Simulation summary

DFT-LDA predicts that tetragonal LaSc3Co4Ge2Si2 (I4mm, No. 107) ((001)-plane biaxial strain: -2%) has a density of states within about 0.4 eV of the Fermi level of 0.690 states/eV per atom.
HSE06+D3 gives monoclinic LiH3NBr (P21, No. 4) a density of 2.177 g/cm³, a mean distance to the nearest neighbour of 1.434 Å, a lattice constant a of 4.074 Å, a lattice constant b of 5.727 Å and a lattice constant c of 7.037 Å.
TASK gives trigonal YLuAl2O6 (P-3m1, No. 164) (+2% [1-100] uniaxial strain) a mean electron effective mass of 0.44 electron masses.
r2SCAN meta-GGA predicts that Ge3Sn2Se2Te3 (C2/m) has a volume of 27.2 Å³ per atom.